Relaxed structures from a DFT study of the gas-phase protolysis Ni(CH2CHCH2)Cp + PH3 → Ni(PH2)Cp + CH3CHCH2

They can include metastable forms and fragments. Learned potentials proposed many of the starting structures.

The products' complex (8 C, 13 H, 1 Ni and 1 P atoms, singlet), relaxed in ωB97X-D3(BJ):
23
pbc="F F F"
Ni -0.24 -0.301 0.229
C -0.238 1.451 1.193
H 0.802 1.754 1.352
H -0.851 1.342 2.09
C -0.823 1.618 -0.061
H -1.917 1.623 -0.121
C -0.13 2.264 -1.234
H 0.962 2.26 -1.113
H -0.379 1.756 -2.178
C 1.73 -1.115 0.724
H 2.33 -0.81 1.581
C 1.757 -0.509 -0.58
H 2.411 0.311 -0.878
C 0.849 -1.194 -1.425
H 0.654 -0.982 -2.475
C 0.165 -2.141 -0.616
H -0.612 -2.828 -0.952
C 0.748 -2.117 0.711
H 0.451 -2.749 1.546
P -2.342 -0.89 0.535
H -2.675 -0.033 1.621
H -2.193 -2.024 1.38
H -0.46 3.314 -1.326
